First-principles data

With r²SCAN+rVV10, we obtain for ZrAsF [P213] a ΔH_f of -2.06 eV/atom.

Calculations on ScNbO3 [Pca21] with r²SCAN+rVV10 yield a ΔH_f of -3.30 eV/atom.

Calculations on AlInSrO4 [P1, triclinic] with DFT (r2SCAN) yield a ΔH_f of -2.67 eV/atom.

With r²SCAN+rVV10, we obtain for Fe2NbSb [Pmn21] a ΔH_f of 0.05 eV/atom.

With DFT (r2SCAN), we obtain for Fe3TiAs4 [Pm, monoclinic] a ΔH_f of -0.30 eV/atom.

Calculations on Ir2VO7 [P2/c] with r²SCAN+rVV10 yield a ΔH_f of -1.44 eV/atom.

With DFT (r2SCAN), we obtain for Co9Si [Imma, orthorhombic] a ΔH_f of -0.03 eV/atom.

Calculations on GeSi2Se6 [Cmce, orthorhombic] with r²SCAN+rVV10 yield a ΔH_f of -0.43 eV/atom.

Calculations on PtGe3 [C2/m] with DFT (r2SCAN) yield a ΔH_f of -0.21 eV/atom.

Calculations on Fe3CrAs3 [C2/m, monoclinic] with r²SCAN+rVV10 yield a ΔH_f of -0.13 eV/atom.

With r²SCAN+rVV10, we obtain for MoCuGeP3 [P3m1] a ΔH_f of -0.26 eV/atom.

Calculations on Ni2Bi3 [R-3c] with DFT (r2SCAN) yield a ΔH_f of 0.04 eV/atom.

Calculations on Pt2IrMn2Li [P4/mmm, tetragonal] with DFT (r2SCAN) yield a ΔH_f of -0.42 eV/atom.

Calculations on Ti2Si5 [I4/mmm] with DFT (r2SCAN) yield a ΔH_f of -0.12 eV/atom.

Calculations on Y3Rh2Ge [Cmcm] with DFT (r2SCAN) yield a ΔH_f of -0.88 eV/atom.

Calculations on MgSbTe [Cm] with r²SCAN+rVV10 yield a ΔH_f of -0.47 eV/atom.

With r²SCAN+rVV10, we obtain for Ga2Ge3Bi5 [I4/mmm, tetragonal] a ΔH_f of 0.21 eV/atom.

Calculations on Cu2Ge2MoTe5 [P-1, triclinic] with r²SCAN+rVV10 yield a ΔH_f of -0.11 eV/atom.

Calculations on MgCu4O3 [P-4m2, tetragonal] with DFT (r2SCAN) yield a ΔH_f of -1.01 eV/atom.

Calculations on Ge2N [Cc, monoclinic] with DFT (r2SCAN) yield a ΔH_f of -0.01 eV/atom.

Calculations on Hf2Ti2Pd [I4/mmm] (no spin) with DFT (r2SCAN) yield a ΔH_f of -0.23 eV/atom.

With r²SCAN+rVV10, we obtain for VNi3P3 [C2/m] a ΔH_f of -0.60 eV/atom.

With r²SCAN+rVV10, we obtain for RuIrO5 [P42/mnm] a ΔH_f of -0.91 eV/atom.

With DFT (r2SCAN), we obtain for Ca2C2Te [C2/m, monoclinic] a ΔH_f of -0.82 eV/atom.

Calculations on Ru2P2Se [Cmmm, orthorhombic] with r²SCAN+rVV10 yield a ΔH_f of -0.34 eV/atom.

With DFT-PBEsol, we obtain for Mn11V3Nb4 [P4/mmm, tetragonal] a ΔH_f of 0.01 eV/atom.

With r²SCAN+rVV10, we obtain for Mo3As5 [C2/m] a ΔH_f of -0.28 eV/atom.

With hybrid DFT (HSE06), we obtain for CdZn3As2I2 [C2] a ΔH_f of -0.42 eV/atom.

Calculations on Zn3O2(CO3) [Pmn21] with r²SCAN+rVV10 yield a ΔH_f of -1.53 eV/atom.

Calculations on AlCo4Fe3 [P4/mmm, tetragonal] with DFT (r2SCAN) yield a ΔH_f of -0.31 eV/atom.

Calculations on Ti2NiLaCa3N6 [I4mm, tetragonal] with DFT (r2SCAN) yield a ΔH_f of -1.39 eV/atom.

In experiments on Al2S3 (P61), the formation enthalpy is -172.9 kcal/mol (298 K, combustion microbomb calorimetry). Calculations on Al2S3 [Pbcn, orthorhombic] with DFT (r2SCAN) yield a ΔH_f of -1.14 eV/atom.